DFT results

1. β-Si3N4 (P63/m), C on Si's site next to Ge on Si's site, net spin 1 μB at charge +1 and 0 μB at charge 0, in a metastable form at charge 0: HSE06 hybrid DFT (remark: one vibration describes it poorly; from an extrapolated curve; such barriers missed their lab check, and real ones can be far lower) height of the crossing point above the initial-state minimum in the configuration coordinate diagram, hole capture at q = 0 0.30 eV, ΔE_b for h⁺ capture (Marcus), initial charge state 0 0.13 eV
2. α-cristobalite SiO2(101) surface with 4.9 single silanol groups per nm², band of the Si-O stretch of O bonded to Mo and Si (mixed with the Mo-O stretch of O bonded to Mo and Si; one mode per cell) at the reacting site before the step O-MoOCl3* + H2S → O-MoOCl2(SH)* + HCl (earlier: MoOCl4 binds at O-H and loses Cl as HCl), slab model with a cell area of 1.6 nm²: r2SCAN+rVV10 (remark: such values missed their lab check in r2SCAN+rVV10) harmonic vibrational frequency 966 cm-1, harmonic vibrational frequency upon H-to-D isotopic substitution 964 cm-1
3. C on Si's site with added H near the interface of pseudomorphic Si0.75Ge0.25 on Si(001), 3.4 Å into the Si from interface 1: r2SCAN meta-GGA (remark: one site in one model; shallow levels aren't counted) stable defect charge at E_F − E_V = 0, with E_V that of Si0.75Ge0.25 0.00 e, stable charge q at the Si0.75Ge0.25 conduction-band edge Fermi level position -1 e
4. monoclinic P21/c ZrO2 co-doped with Mg (6.25%) and Mo (6.25%) on the cation sublattice, zero pressure, one Zr28Mg2Mo2O64 SQS: DFT-LDA (remark: not checked against measurements) energy above the polar orthorhombic phase (Pca2_1) -32.2 meV per formula unit
5. slab model of the orthorhombic Pca21 ZrO2 (101) surface (free-standing, 8 cation layers), polar c axis, 1 O adsorbed as peroxide per 37 Å² cell on each surface: r2SCAN+rVV10 (remark: not checked against measurements; it may have no barrier to the lower form; only metastable; the k-mesh can miss a band edge) bulk-based EA of the positively polarized surface 1.45 eV, bulk-referenced electron affinity (negative polarization face) 4.33 eV
6. fluorinated (0001)-oriented alpha-phase Al2O3, fluorine areal density 10.2×10¹⁴ cm⁻², ligand transfer F* + HI → I* + HF, which hands I to a top Al atom (originally bonded to 2 O and 2 F), in-plane supercell area: 1.37 nm2: HSE06-D3(BJ)//r2SCAN+rVV10 (remark: not checked against measurements; the starting site has a lower form) adsorption energy before reaction (negative if bound) -0.37 eV, overall reaction energy, separated reactants to separated products 0.04 eV, energy change from the separated reactants to the products as adsorbed, desorption not included -0.06 eV, E_des of the gaseous product 0.11 eV
7. O in-diffusion at the Mo/Si-terminated tetragonal MoSi2(110) surface, weakest-bound O_ads of 3 per cell (5.6 atoms nm⁻²), starting in the first 2.15 Å below the surface and ending 2.15–4.3 Å below it, both at minimum-energy sites, coadsorbates staying on the surface: r2SCAN+rVV10 + harmonic transition-state theory on rescaled rev-vdW-DF2 geometries and vibrations (remark: not checked against measurements; metastable, as a structure with another adatom moved lies lower) log₁₀(k/s⁻¹) at 200 °C -19.3, log₁₀(k/s⁻¹) at 300 °C -13.7, log₁₀(k/s⁻¹) at 400 °C -9.7
8. monoclinic hafnium oxide (P21/c), Ag in an interstitial position, charge 0, spin 1/2, about C1 symmetry, nucleus: O with 3 Hf at 2.15 to 2.16 Å and 1 Ag at 2.18 Å, 2.18 Å from the atom with the most spin: r2SCAN on HSE06 geometries (remark: this charge is never the stable one; in a test radical the isotropic part was over 25% off the all-electron value) ¹⁷O isotropic hyperfine coupling constant -32.8 MHz, anisotropic ¹⁷O hyperfine coupling constant b (A∥ = a + 2b) -13.2 MHz
9. an O vacancy with added 2 H near the interface of amorphous ZrO2 on amorphous SiO2, 0.3 Å into the amorphous ZrO2 from interface 1: HISS (remark: one site in one model; a metastable level in HSE06; the same calculation in HSE06 missed its lab check) thermodynamic charge-state transition energy (+1/0) measured from the valence band top of amorphous ZrO2 2.22 eV
10. C interstitial (C_i) near the interface, nitrided SiO2 on 4H-SiC polar faces, 0.6 Å into the amorphous SiO2 from interface 2, the C face, (000-1), of 4H-SiC against nitrided SiO2, bonded to 2 C at charge +2, bonded to 1 C + 3 Si at charge -2, Fermi level at the VBM of 4H-SiC, against graphite: HSE06 hybrid DFT (remark: one site in one model; its depth differs with its charge; not checked against measurements) E_form(q = -2) 9.39 eV
11. Ru(0001), with a quarter layer of O in hcp hollows (2×2), C atom (in C12H9Co2O6; bonded to O and Co, and to Ru of the surface) of reacted dicobalt hexacarbonyl tert-butylacetylene (split into C12H9Co2O6 (on O and Ru) and H (on Ru)), coverage 0.57 per nm²: PBEsol ΔSCF on r2SCAN+rVV10 geometries (remark: its lab check passed, but had no case like this; other products may be lower) binding energy of the C 1s photoemission line (zero at the Fermi level, calibrated using one measured line) 285.68 eV
12. trimolybdenum silicide (Pm-3n), vacancy-assisted Cd migration, substitutional on the Mo site, paired with V_Mo: optB86b-vdW on r2SCAN geometries (remark: not checked against measurements) impurity–vacancy binding energy (positive if attractive) 1.64 eV
13. In-Ga-Zn oxide (amorphous, 5:1:6 metal atomic ratio), O atom (bonded to 3 In and 1 Zn; 2.64 Å from the defect) at interstitial H (charge +1; as a hydroxyl; nearest metals Zn at 2.4 Å, Ga at 2.6 Å, Zn at 2.6 Å, Zn at 2.7 Å and In at 2.8 Å): r2SCAN meta-GGA (remark: not checked against measurements; a learned potential made the glass; without the cell's charged background, about 0.2 eV higher per unit of positive charge; with the core hole its sign may differ) O 1s binding energy shift in the initial-state approximation, relative to the O mean in the pristine film 0.22 eV, ΔE_B(O 1s, initial state) with respect to the same site in the defect-free cell 0.06 eV
14. wurtzite AlN (P63mc), Ga on Al's site next to Ge on Al's site, charge -1: r2SCAN meta-GGA Bader charge of one N atom 1.2 Å from the defect center -2.00 e, mean Bader charge per atom for 3 N atoms lying 2.5 Å from the defect center -2.21 e, mean Bader charge per atom for 2 Al atoms lying 2.7 Å from the defect center 2.41 e, Bader charge of one N atom 3.2 Å from the defect center -2.39 e, mean Bader charge per atom for 2 N atoms lying 3.4 Å from the defect center -2.21 e, Bader charge of one Al atom 3.4 Å from the defect center 2.41 e
15. NH3 adsorbed on the Mo(321) surface with 2.4 preadsorbed Cp ligands per nm², periodic surface cell of 1.67 square nanometres: RPBE//rev-vdW-DF2 (remark: the same calculation in rev-vdW-DF2 missed its lab check on clean surfaces; the layer has a lower arrangement that the search missed; the clean surface's cell may differ in width) weakening of adsorption relative to the clean surface (positive if weaker) 0.73 eV
16. diamond cubic silicon, Al–Cr defect pair (Al_Si–Cr_i), net magnetization 4 μB (q = +1), 5 μB (q = 0): HISS (remark: such values missed their lab check) 0 K emission peak width (FWHM) for capture of a CBM electron by the +1 charge state 0.10 eV